Calculated properties

## tetragonal Zn3CuRh4 (space group No. 139), neutral V_Cu, 32 atoms per supercell, pure elements as reference
MACE-MPA-0 (machine-learned potential) results
formation enthalpy: 1.51 eV

## orthorhombic Co2USi2 (space group No. 69), neutral H_i, 30 atoms per supercell, pure elements as reference
DFT (PBEsol) results
formation enthalpy: 0.04 eV